DFT results

gaseous (3-aminopropyl)triethoxysilane (APTES), C atom (bonded to 3 H and C; one of 3 alike), isolated molecule
functional: RPBE ΔSCF on r2SCAN+rVV10 geometries
EB(C 1s) (E_vac = 0, calibrated to one experimental line): 290.24 eV
C 1s core-level shift with respect to C bound to 4 H atoms in gaseous CH4: -0.60 eV

gaseous MoI4, 10 Pa in a N2 background of 100 Pa
functional: unimolecular rate theory on ωB97M-V//PBE0-D3(BJ)
remark: this method missed its lab check on main-group rates; unsure, as CCSD(T) disagrees
log10 of an upper bound on the total one-step unimolecular decomposition rate in s⁻¹ at 100 °C: -10.8
log10 of an upper bound on the total one-step unimolecular decomposition rate in s⁻¹ at 200 °C: -5.8
log10 of an upper bound on the total one-step unimolecular decomposition rate in s⁻¹ at 300 °C: -2.7
log10 of an upper bound on the total one-step unimolecular decomposition rate in s⁻¹ at 400 °C: -0.6
T at which k_uni,max = 0.01 s⁻¹ (upper bound, all one-step unimolecular decomposition channels): 330 °C

SiC on Si-terminated C54-TiSi2(111)
functional: rev-vdW-DF2
remark: this method missed its lab check
formation energy E_f with respect to gaseous CH4, SiH4 and H2: 0.97 eV

amorphous InGaZnO_x (In/Ga/Zn molar ratio 2/3/1), O atom (bonded to 1 In and 2 Ga at 1.84 to 2.41 Å), quenched structure 2, no defects
functional: r2SCAN with semicore states
remark: such values missed their lab check; a learned potential made the glass
¹⁷O NMR quadrupolar coupling parameter C_Q: 4.13 MHz

free pair of neutral silver and tin atoms, zero of energy at infinitely separated atoms, lowest electronic state obtained
functional: scalar-relativistic r2SCAN
remark: not checked against measurements
V(r = 2.4 Å): -1.660 eV

gas-phase reaction BMe3(SMe2) → BMe3 + Me2S
functional: r2SCAN-D4//PBE0-D3(BJ)
remark: this method missed its lab check
enthalpy of bond dissociation at 298 K: 35.3 kJ/mol

Al(Me-amd)(CH3)2 adsorbed on Ru(10-11), Me-amd: N,N'-dimethylacetamidinate
functional: rev-vdW-DF2
remark: some starts fell apart, so it may be short-lived
ΔZPE_ads: 0 eV
total net Bader charge summed over the adsorbate atoms: 0.01 e
adsorbate-induced work function change, one adsorbate per 0.93 nm²: -1.37 eV
ω_max of the adsorbate (harmonic): 3043 cm⁻¹

reaction Al(CH3CH(CH2)CH3)3(g) + Ir(acac)(CO)2(g) → IrAl(s) + CH3C(O)CHCCH2(g) + 2 CH3C(CH2)CH3(g) + CH3CCH(g) + 3 CO(g) + 4 H2(g), acac: acetylacetonate
functional: RPBE//rev-vdW-DF2
remark: this method missed its lab check, putting depositions too far uphill
ZPE-uncorrected reaction energy (electronic energies only): 6.37 eV
Gibbs free energy of reaction at 200 °C and 1 bar partial pressure of each gas: -1.18 eV
Gibbs free energy of reaction at 300 °C and 1 bar partial pressure of each gas: -2.49 eV
Gibbs free energy of reaction at 400 °C and 1 bar partial pressure of each gas: -3.81 eV

cleavage of the SiF-Si bond beneath the dimer of the H-capped Si9 cage model of Si(100) by HF2⁻ in water, 3 additional explicit water molecules, 1 M etchant, associative pathway, not the lowest path found
functional: r2SCAN-D4/SMD//B3LYP-D4
remark: this method missed its lab check; rough, as a constrained structure stands in for a saddle
Δ‡G at 25 °C (greatest increase from the reactants or any preceding local minimum): 60.9 kJ/mol

clean (10-10) surface of wurtzite ZnO, N atom (in C2H6N; bonded to 2 C, and to Zn of the surface) of the adsorbed product of the step Hf(NMe2)4 → Hf(NMe2)3* + NMe2*, coverage 0.75 × 10¹⁴ cm⁻²
functional: r2SCAN+rVV10
remark: the product may have lower forms
shortest N–C bond: 1.42 Å
maximum N–C bond length: 1.45 Å
bond length between adsorbate N and surface Zn: 1.91 Å
Δz above the uppermost heavy atom of the adsorbate-free surface: 2.0 Å

HCl adsorbed on bare bixbyite-structured In2O3(111), coverage 0.56 per nm², reacted: split into Cl (on In) and H (on O), 1 Cl-H bond opened
functional: RPBE-D3//r2SCAN+rVV10
remark: not checked against measurements; other products may be lower
reactive adsorption energy from the gas (negative if exothermic): -2.30 eV

the reaction AlH(CH3)2* → Al(CH3)2* + H* on Al-terminated θ-CuAl2(001) precovered with 15.7 Al per nm², 1.46 nm² cell
functional: harmonic transition-state theory on optB88-vdW//rev-vdW-DF2
remark: the same calculation in rev-vdW-DF2 missed its lab check on clean surfaces' barriers; the surface itself rearranges
log10 of the rate constant of the forward reaction in s⁻¹ at 200 °C: 9.4
log10 of the rate constant of the forward reaction in s⁻¹ at 300 °C: 10.0
log10 of the rate constant of the forward reaction in s⁻¹ at 400 °C: 10.5
300 °C reverse rate constant per site at unit coverages, log10(k/s⁻¹): 10.8
log10 of the reaction probability per gas-surface collision at 300 °C: 0.0

the gas-phase dissociation AcOMe⁺ → CH3OCO⁺ + CH3, parent molecule: methyl acetate
functional: ωB97M-V//ωB97X-D3(BJ)
remark: not checked against measurements
energy of dissociation at 0 K: 1.32 eV

tungsten disilicide in I4/mmm, freestanding 0.68 nm thick membrane with (110) surface orientation, made, 3 monolayers
functional: DFT-r2SCAN
electronic density of states at the Fermi energy, N(EF): 0.797 states/(eV atom)

silicon in Fd-3m, ordered alloy with tellurium at a site fraction x = 1/16 on the silicon sublattice, charge-neutral Si15Te cell with F-43m symmetry, sheared on the (111) plane in the [11-2] direction, remaining stresses relaxed to zero
functional: DFT-r2SCAN
strain perpendicular to the slip plane at a shear strain of 17.5%: 1.0 %
strain perpendicular to the slip plane at a shear strain of 21%: 1.1 %
strain perpendicular to the slip plane at a shear strain of 24.5%: 1.1 %
strain perpendicular to the slip plane at a shear strain of 28%: 0.8 %
strain perpendicular to the slip plane at a shear strain of 31.5%: 0.5 %
strain perpendicular to the slip plane at a shear strain of 35%: 0.1 %

α-cristobalite SiO2(101) slab bearing 4.9 single silanols (≡Si-OH) per square nanometer of surface, band of the rock of CH3 bonded to N (the 2nd highest in wavenumber of 3 such; 2 modes per cell) at the reacting site before the step O-Hf(C5H5)(NMe2)2* → O-HfH(C5H5)(NMe2)* + MeN=CH2 (earlier: HfCp(NMe2)3 binds at O-H and loses NMe2 as HNMe2), lateral cell size 1.6 nm²
functional: r2SCAN+rVV10
remark: such values missed their lab check in r2SCAN+rVV10
lowest harmonic frequency in the band: 1147 cm⁻¹
harmonic vibrational frequency of the band's highest mode: 1159 cm⁻¹

N on O's site in amorphous InGaZnO4, at an O site originally bonded to Zn at 1.97 Å, Ga at 2.01 Å, In at 2.11 Å, In at 2.54 Å
functional: DD-PBE0
remark: a learned potential made the glass; not checked against measurements, and a related check on crystals missed; a single hole may be bound too weakly; one site in one model
effective two-electron correlation energy (U_eff): 0.28 eV

beta-gallium oxide in C2/m, C-Li pair (C_{O}–Li_{i}), minimum-energy configuration at every charge state
functional: DFT-HSE06
remark: not checked against measurements
change in defect formation energy at -1.5% volumetric strain under hydrostatic deformation, charge state +1, Fermi level at the VBM: 183 meV
change in defect formation energy at +1.5% volumetric strain under hydrostatic deformation, charge state +1, Fermi level at the VBM: -176 meV
ΔE_form (-2% biaxial strain, (001) plane, q = +1, EF at VBM): 765 meV
ΔE_form (+2% biaxial strain, (001) plane, q = +1, EF at VBM): -598 meV
ΔEf (q = +1, EF = E_VBM) at -1% strain under uniaxial stress along [100]: 176 meV
ΔEf (q = +1, EF = E_VBM) at +1% strain under uniaxial stress along [100]: -169 meV

GaN(10-10), with one OH on each top Ga and one H on each top N, etch step *Ga + *OH + HF(g) → *Ga-F + H2O(g) (HF turning OH into H2O), 0.99 nm² cell
functional: rev-vdW-DF2//r2SCAN+rVV10
remark: not checked against measurements
E(TS) − E(adsorbed reactants): 0.22 eV
relative TS energy (separated reactants = 0): -0.57 eV
ΔE‡_rev (adsorbed products → TS): 0.10 eV
overall activation energy (maximum energy rise from any state to any later state, desorption included): 0.57 eV

an isolated pair of neutral Li and As atoms, lowest electronic state found, relative to the separate atoms
functional: scalar-relativistic LDA
remark: not checked against measurements
V(r = 0.1 Å): 6985.3 eV
V(r = 0.125 Å): 4859.0 eV
V(r = 0.15 Å): 3525.9 eV
V(r = 0.2 Å): 2007.2 eV
V(r = 0.25 Å): 1237.7 eV
V(r = 0.3 Å): 817.2 eV

gaseous OEt, name: ethoxyl radical
functional: binary-encounter-Bethe (BEB) theory on Hartree-Fock orbitals with an ωB97M-V threshold
remark: not checked against measurements; a structure keeps a stray imaginary mode
E(σ_max) for electron-impact ionization: 85 eV

gaseous AlCl3(NHMe2), name: trichloro(dimethylamine)aluminium
functional: CCSD(T)//ωB97X-D3(BJ)
remark: not checked against measurements; the ion is at best metastable; a dipole-bound anion wouldn't show in this basis
EA_adiab: -0.39 eV

wurtzite Al0.83Sc0.17N with Ga on 16.7% of the cation sites, stress-free, one quasi-random Al32Sc8Ga8N48 cell
functional: DFT-HSE06
remark: the same calculation in r2SCAN+rVV10 missed its lab check
electronic dielectric constant in the basal plane: 4.60
optical dielectric constant along the c-axis: 4.78

MoCl4 (g) + 4 Al(CH3)3 (g) = Mo (s) + 4 Al(CH3)2Cl (g) + 2 C2H6 (g)
functional: optB88-vdW//rev-vdW-DF2
remark: this method missed its lab check, putting depositions too far uphill
ZPE-uncorrected reaction energy (electronic energies only): -5.35 eV
Gibbs free energy of reaction at 200 °C and 1 bar partial pressure of each gas: -5.42 eV
Gibbs free energy of reaction at 300 °C and 1 bar partial pressure of each gas: -5.47 eV
Gibbs free energy of reaction at 400 °C and 1 bar partial pressure of each gas: -5.52 eV